First-principles data

At the DFT (PBEsol) level, α-quartz SiO2 [P3221] shows an E − E(P3121) of 0.00 meV/atom.